{"formula": "Ir2 Ta1 Zn1", "sg": "I4/mmm", "xc": "r2SCAN meta-GGA", "calculated band gap [eV]": 0.00}
{"formula": "As3 Ga5 Te3", "sg": "Cm", "case": "carriers: holes", "xc": "HSE06 hybrid DFT", "hole mass in HSE06, in the lightest direction [mₑ]": 0.13, "hole mass in HSE06, in the heaviest direction [mₑ]": 0.88, "assured density-of-states mass of the holes in HSE06 [mₑ]": 0.35, "complexity factor of the holes in HSE06": 1.4, "assured complexity factor of the holes in HSE06": 1.4, "least vertical distance from the holes' band to the next, near its edge, in HSE06 [eV]": 0.17}
{"formula": "Au6 Tb1 Zn6", "sg": "Immm", "xc": "r2SCAN meta-GGA", "shear modulus [GPa]": 24, "Young's modulus [GPa]": 68}
{"formula": "Ba6 O1 Zn2", "sg": "P2₁/c", "xc": "r²SCAN+rVV10", "remark": "the magnetic order is undecided", "magnetic moment [μB/atom]": 0.04}